First-principles data

Crystal & Space group & Case & Method & Remark & Result \\
\hline
reaction Ru(PhEt)(chd)(g) + 1/9 (CH3)3CNH2(g) → Ru(s) + 43/9 CH3CCH(g) + 1/9 HCN(g) & - & PhEt: ethylbenzene, chd: 1,3-cyclohexadiene & CCSD(T) with measured sublimation enthalpies & - & enthalpy of reaction at 298 K 7.58 eV \\
amorphous MoO$_3$ with an OH density of 4.1 nm⁻², as a model of native Mo oxide & - & reaction [C2H5O]* + Hf(NMe2)4 → NMe2* + [C2H5O]Hf(NMe2)3 (Hf(NMe2)4 = tetrakis(dimethylamido)hafnium) at a full inhibitor layer of ethanol (bound by EtOH + OH* → C2H5O* + H2O; 3.4 per nm²), 1.46 nm² supercell & HSE06-D3(BJ)//r2SCAN+rVV10 & not checked against measurements; from a constrained structure, not a true saddle; one patch of a glass that a learned potential made & TS energy relative to separated reactants -1.35 eV; energy barrier with respect to the adsorbed state 0.36 eV \\
gold & Fm$\bar{3}$m & antimony replacing gold at the intrinsic stacking fault on the (111) plane & RPBE on rescaled r2SCAN geometries (VASP) & not checked against measurements & ΔE$_{seg}$ (site adjacent to the fault plane, nearest position, negative = segregation favored) -0.088 eV \\
one Mg atom on free-standing graphene with a divacancy rebuilt as three pentagons and three heptagons & - & - & RPBE on r2SCAN+rVV10 geometries & not checked against measurements & trans-sheet penetration energy barrier measured from the as-landed position 6.30 eV \\
4H-SiC(0001), with one H on each top Si atom & - & reaction Si-H* + HfCl4 → Si-Cl* + HfHCl3, 0.98 nm² cell, gas at 10 Pa & transition-state theory on HSE06-D3(BJ)//r2SCAN+rVV10 & r2SCAN+rVV10 missed its lab check on sticking probabilities; on the hexagonally stacked one of this polytype's two terraces; other bonds change too & log10 of the net rate per site in s⁻¹ at 150 °C, for this reaction in the absence of competing ones -12.2; log10 of the net rate per site in s⁻¹ at 250 °C, for this reaction in the absence of competing ones -10.0; log10 of the net rate per site in s⁻¹ at 350 °C, for this reaction in the absence of competing ones -8.4; log10 of the net rate per site in s⁻¹ at 450 °C, for this reaction in the absence of competing ones -7.3 \\
substrate-free (100) film of beta-Ga$_2$O$_3$ (C2/m) made up of 6 cationic layers & - & indexed on a 12.2 × 3.0 × 5.8 Å cell, 2×1 cell, with 2 × (O replaced by NH) on each face per 35 Å² cell & r2SCAN on r2SCAN+rVV10 geometries & not checked against measurements; sensitive to the arrangement of H & unsigned vacuum potential jump ΔV$_{vac}$ between opposite faces 0.00 eV \\
2H-WSe$_2$ (P63/mmc) substitutionally doped with tantalum to 6.7×10²⁰ cm⁻³ (4.17% of the tungsten sites) & - & layered bulk, periodic dopants (q = 0), undoped r2SCAN+rVV10 cell, w/o SOC & HSE06 on r2SCAN+rVV10 geometries & not checked against measurements & energy of the conduction valley at 0.25 of the way from K to H relative to the band edge (undoped host) 0.256 eV; change on doping in the energy of the conduction valley at 0.25 of the way from K to H relative to the band edge 0.016 eV; depth of the valence valley at K below the valence band edge (undoped host) 0.190 eV; change on doping in the depth of the valence valley at K below the valence band edge -0.026 eV \\
amorphous InGaZnO_x (In/Ga/Zn molar ratio 4/1/1) & - & In atom (bonded to 6 O; 3.34 Å from the defect) at interstitial H (charge -1; as H on metal; nearest metals In at 1.8 Å, In at 1.9 Å, Zn at 3.1 Å, In at 3.3 Å and Ga at 3.3 Å) & LAK on r2SCAN geometries & such values missed their lab check, which had only other elements; a learned potential made the glass; usually not the lowest form at this charge; the sign means little, as η is near 1 & quadrupole coupling constant C_Q of ¹¹⁵In 286 MHz \\
*CH$_2$OH → *CHOH + *H on Al$_3$Ta(110) (Al-terminated) & - & - & harmonic transition-state theory on optB88-vdW//rev-vdW-DF2 & the same calculation in rev-vdW-DF2 missed its lab check on barriers & base-10 logarithm of the forward reaction rate constant in s⁻¹ at 200 °C -3.2; base-10 logarithm of the forward reaction rate constant in s⁻¹ at 300 °C -0.5; base-10 logarithm of the forward reaction rate constant in s⁻¹ at 400 °C 1.5; log10 of the reverse reaction rate per site in s⁻¹ at unit coverages and 300 °C 8.1 \\
aqueous conversion of [Sn(C3H4N2)(OH)(H2O)]⁺ (distorted trigonal pyramidal, singlet, ligand bound by 1 ring N, protonated at ring N) to [Sn(C3H4N2)(OH)(H2O)2]⁺ (seesaw, singlet, ligand bound by 1 ring N, protonated at ring N) & - & balanced by liquid water; ligand, in any protonation state: imidazole & PBE0-D3(BJ)/SMD//B3LYP-D4 with no outer waters & not checked against measurements & Gibbs energy change under standard-state conditions at 25 °C 2.7 kJ mol⁻¹ \\
single Al adatom on the fcc Al (331) surface & - & ideal, unreconstructed surface & r2SCAN + transition-state theory with r2SCAN vibrations & this method missed its lab check & log10 of the defect diffusivity perpendicular to [$\bar{1}$10] in cm²/s at 300 °C -8.6; log10 of the surface diffusivity δD_s perpendicular to [$\bar{1}$10] in cm³/s at 100 °C -24.0; log10 of the surface diffusivity δD_s perpendicular to [$\bar{1}$10] in cm³/s at 300 °C -19.0; log10 of the surface diffusivity δD_s perpendicular to [$\bar{1}$10] in cm³/s at 400 °C -17.6 \\
(10$\bar{1}$0) face of AlN whose topmost Al atoms each carry one NH$_2$ and whose topmost N atoms each carry one H & - & band of the bend of NH bonded to three Al (the 2nd highest in wavenumber of 4 such; one mode per cell) at the reacting site after the step N-H* + SiMe3(NMe2) → N-SiMe3* + HNMe2, cell area 0.9 nm² & rev-vdW-DF2 & not checked against measurements; the product may have lower forms & infrared intensity I$_⊥$ (per cell, field perpendicular to the surface plane) 0.3 km/mol \\
decomposition of surface-bound CH$_3$NCH$_2$ to surface-bound CH$_2$NCH$_2$ and hydrogen adatom on Ir(111) & - & - & optB88-vdW//rev-vdW-DF2 & the same calculation in rev-vdW-DF2 missed its lab check & forward activation barrier from the adsorbed reactant 0.88 eV; TS energy vs. gas-phase reactant -1.02 eV \\
α-quartz silicon dioxide & P3$_2$21 & S on the O site adjacent to Zr on the Si site, charge 0, atom: Zr with 3 O at 1.93 to 1.94 Å and 1 S at 2.40 Å, part of the defect & DFT-r2SCAN & - & net Bader charge on Zr in the ground state 2.51 e \\
isolated neutral Br–Hf atom pair & - & lowest unrestricted SCF solution located & scalar-relativistic r2SCAN & - & expectation value of the S² operator with the atoms 0.35 Å apart 0.75; expectation value of the S² operator with the atoms 0.4 Å apart 0.75; expectation value of the S² operator with the atoms 0.45 Å apart 0.75; expectation value of the S² operator with the atoms 0.5 Å apart 0.75; expectation value of the S² operator with the atoms 0.6 Å apart 0.75; expectation value of the S² operator with the atoms 0.7 Å apart 0.75 \\
Zn(C2H5)(acac) adsorbed on Cu(111) & - & acac: acetylacetonate & rev-vdW-DF2 & this method missed its lab check & adsorption energy E$_{ads}$ (negative = bound) -1.19 eV; formation energy referenced to solid Zn and gas-phase CH$_4$, H$_2$O and H$_2$ 5.78 eV \\
non-crystalline Ni$_2$Al$_3$ & - & from a melt-quench simulation & DFT-PBEsol & a learned potential made the glass & representative Ni-to-nearest-Ni distance 2.53 Å; typical separation between each Ni atom and its closest Al atom 2.37 Å; representative Al-to-nearest-Al distance 2.65 Å \\
the reaction AlH2(CH3CH(CH3)O)* → AlH(CH3CH(CH3)O)* + H* on Al-terminated Al3Ti(110) & - & - & r2SCAN+rVV10//rev-vdW-DF2 & the same calculation in rev-vdW-DF2 missed its lab check & forward activation barrier from the adsorbed reactant 0.42 eV; TS energy vs. gas-phase reactant -2.24 eV \\
otherwise hydrogen-terminated Ge(110) surface & - & reaction GeH4(g) → GeH3* + H* (dissociative adsorption) at two bonded surface atoms (bare Ge and bare Ge), 1.36 nm² surface cell & transition-state theory on r2SCAN+rVV10 & this method missed its lab check on barriers & log10 of the rate in s⁻¹ per unoccupied site for gas-phase reactant at 1 Torr crossing the barrier at 300 °C -1.5; log10 of the rate in s⁻¹ per unoccupied site for gas-phase reactant at 1 Torr crossing the barrier at 400 °C -0.8; log10 of the rate in s⁻¹ per unoccupied site for gas-phase reactant at 1 Torr crossing the barrier at 500 °C -0.3; base-10 logarithm of the rate constant (s⁻¹) at 300 °C, with the adsorbed state as the initial state 5.4; base-10 logarithm of the rate constant (s⁻¹) at 400 °C, with the adsorbed state as the initial state 6.3; base-10 logarithm of the rate constant (s⁻¹) at 500 °C, with the adsorbed state as the initial state 7.1 \\
reaction Rh(EtCp)(CO)* → Rh(CO)* + (EtCp)* on Rh(111) & - & - & harmonic transition-state theory on RPBE//rev-vdW-DF2 & DFT didn't follow the whole path & base-10 logarithm of the forward reaction rate constant in s⁻¹ at 200 °C 4.6; base-10 logarithm of the forward reaction rate constant in s⁻¹ at 300 °C 6.1; base-10 logarithm of the forward reaction rate constant in s⁻¹ at 400 °C 7.1; log10 of the reverse reaction rate per site in s⁻¹ at unit coverages and 300 °C 10.3 \\
a free-standing (100) film of 8 cation layers cut from tetragonal (P42/nmc) HfO2 & - & indexed on a 3.6 × 3.6 × 5.2 Å cell, with 3 × (O added as a peroxide) on each face per 37 Å² cell & r2SCAN on r2SCAN+rVV10 geometries & not checked against measurements & polymorph energy of the bulk from which the slab was cut, measured from the monoclinic (P21/c) bulk 147.5 meV per cation \\
vapor-phase ligand metathesis of SiHCl$_3$ with Zn(C$_2$H$_5$)$_2$ giving SiHCl$_2$CH$_2$CH$_3$ and Zn(C$_2$H$_5$)Cl & - & - & ωB97M-V//ωB97X-D3(BJ) & not checked against measurements & enthalpy change from reactants to products at 298 K -91.7 kJ mol⁻¹; Gibbs free energy of reaction at 100 °C and 1 bar -91.1 kJ mol⁻¹; Gibbs free energy of reaction at 200 °C and 1 bar -91.0 kJ mol⁻¹; Gibbs free energy of reaction at 300 °C and 1 bar -90.8 kJ mol⁻¹; Gibbs free energy of reaction at 400 °C and 1 bar -90.7 kJ mol⁻¹ \\
pristine p(2×2)-reconstructed Si(100) with buckled dimers & - & surface Si atom (bonded to 3 Si, and to Si of the adsorbate; 0.3 Å below the adsorbate-free surface's top heavy atom) beside reacted SiH3Cl (split into SiH3 (on Si) and Cl (on Si)), 0.85 nm⁻² coverage & r2SCAN+rVV10 & other products may be lower & shortest Si–Si bond length 2.36 Å; longest Si-Si bond distance 2.41 Å; silicon–silicon bond length to the adsorbed species 2.34 Å \\
N$_2$ on an a-Al$_2$O$_3$ surface with an OH density of 7.2 nm⁻² & - & intact molecule, surface coverage 0.90 nm^-2 & ωB97M-V//r2SCAN+rVV10 & not checked against measurements; one small patch, and a learned potential made the glass; the surface is metastable, as it has a lower form & adsorption energy (negative if bound) -0.22 eV \\